H-passivated Si(100)-2×1 surface made up of H–Si–Si–H dimers, band of the Si-H stretch of SiH bonded to three Si (5 modes per cell) at the reacting site before the step Si-H* + MoOCl4 → Si-MoOCl3* + HCl, slab model with a cell area of 1.2 nm² by DFT-PBEsol (remark: not checked against measurements; rough, from few k-points) -> sum of the two in-plane components of the infrared intensity per cell 94 km/mol